Calculated properties

Crystal	Space group	System	Theory	Remark	Result
Cr₂PtO₆	P4₂/mnm, no. 136	-	r2SCAN meta-GGA	-	maximum local magnetic moment 1.87 μB; μ0M 0.52 T; abs(P(EF)) 100 %; energy by which FM order is favored over the best competing order 24 meV per magnetic atom
MnHfSi	Pnma, no. 62	-	SCAN	-	ρ 9.43 g/cc; electronic density of states at the Fermi level N(EF) 0.23 per eV per atom
W₉TeO₃₀	P2₁/m, no. 11	-	HSE06 hybrid DFT	-	mean atomic volume 13.7 Å^3/atom
Ti₃FeO₈	Immm, no. 71	-	r²SCAN+U	-	ρ 4.37 g/cc; decomposition energy ΔEd (compound minus competing phases) 72 meV/atom
V₄O₉	C2/m, no. 12	-	r²SCAN+D4	the magnetic order is undecided	net magnetization 0.15 Bohr magnetons per atom
K3Cu3As2S6	P-1	-	HSE06 hybrid DFT	-	theoretical minimum direct energy gap 2.82 eV; ρ 2.77 g/cc
(0 0 1) Ni₄ThSrGe₂As₂ surface	P4/mmm, no. 123	slab: large	r2SCAN meta-GGA	-	r2SCAN-calculated hydrogen adsorption energy ΔE_H 0.22 eV; energy of adsorption of CO (r²SCAN meta-GGA) -0.74 eV; r²SCAN adsorption energy difference ΔE_H − ΔE_CO 0.96 eV
V₅S₆	P-31c, no. 163	-	r2SCAN meta-GGA	-	ρ 4.13 g/cc; decomposition energy ΔEd (compound minus competing phases) -3 meV/atom; E_coh 5.05 eV per atom
(1 1 0) TcV₂Si surface	F-43m, no. 216	-	DFT (PBEsol)	-	electron work function 4.57 eV
Bi₂Ba₈O₁₁	P-1, no. 2	-	r2SCAN meta-GGA	-	bulk modulus K 54 GPa
Ag3Po2	P21/m	-	r2SCAN meta-GGA	-	bulk modulus K 31 GPa
Zn₁₂Sr₅TlO₁₈	Pm, no. 6	-	HSEsol	-	formation energy from the elements -1.84 eV per atom
Ca3AgSi3	C2/m	-	r2SCAN meta-GGA	-	mean atomic volume 22.6 Å^3/atom
LiNd3SiS7	P63	-	r2SCAN meta-GGA	-	ρ 4.45 g/cc; decomposition energy ΔEd (compound minus competing phases) -36 meV/atom
In₂MgGe₃O₁₀	Amm2, no. 38	-	r2SCAN meta-GGA	-	net magnetization 0.00 Bohr magnetons per atom
NbRb₃TeS₃	P1, no. 1	-	HSE06 hybrid DFT	-	theoretical minimum direct energy gap 2.56 eV
Y3AlSi5ON10	P2	-	r²SCAN0	-	net magnetization 0.00 Bohr magnetons per atom
(1 2 -1) Pd₁₄MnLiS₁₆ surface	Cm, no. 8	-	r2SCAN meta-GGA	-	surface energy γ 0.88 J/m^2
(1 1 2) SnNi₆Sb surface	P4/mmm, no. 123	no spin	r2SCAN meta-GGA	-	surface energy γ 1.43 J/m^2
(1 0 0) Ni₈YCa₄Si₂ surface	I4₁/a, no. 88	-	RPBE	-	RPBE ΔE_ads(*N) -1.18 eV
(1 0 0) Mo₂Cr₃O₁₂ surface	Pbcn, no. 60	slab: large	the study of adsorption in HSE06+D4 (starting from r²SCAN's structures)	-	OH adsorption energy (HSE06+D4) 1.03 eV
Al2PI3	I-42d	Te on I's site	the study of a defect (r²SCAN, against HSE06's band edges)	-	defect formation energy (DFE) with EF at the center of the band gap, under defect-favoring growth conditions 0.61 eV
Sn₈Ca₃NaP₈	R-3m, no. 166	-	r2SCAN meta-GGA	-	ρ 4.60 g/cc; E_coh 3.56 eV per atom; electronic density of states at the Fermi level N(EF) 0.086 per eV per atom
CdCuNaGeS₄	I-4, no. 82	-	HSE06+D3	-	mean atomic volume 21.4 Å^3/atom